TiCrCuS₄ (space group #8); DFT-r2SCAN; calculated bandgap 0.21 eV
PaSrBr₆ (space group #15); DFT-HSE06; calculated lowest direct bandgap 3.34 eV
Np₂BaRb₂O₇ (space group #139); r2SCAN+U; shortest Np–O distance 1.96 angstrom; shortest Rb–O distance 2.85 angstrom; shortest Ba–O distance 2.94 angstrom
PdK₂Rb₂O₄ (space group #12); DFT-r2SCAN; electron band mass 18.00 m_e